Simulation summary

interstitial O near the a-Al2O3/a-SiO2 interface, 2.7 Å into the amorphous Al2O3 from interface 1, bonded to 1 Al + 1 Si at charge 0, bonded to 3 Al at charge -2 | TASK (remark: one site in one model; shallow levels aren't counted; includes a wider rearrangement of the stack; the defect moves or rebonds away from this site) | stable charge state q at EF = EV (amorphous Al2O3): 0.00 e | thermodynamically stable charge state for EF at the a-Al2O3 CBM: -2 e